First-principles data

With OFR2, we obtain for PbCdSe2 (No. 26) a conduction-band effective mass of 0.45 mₑ.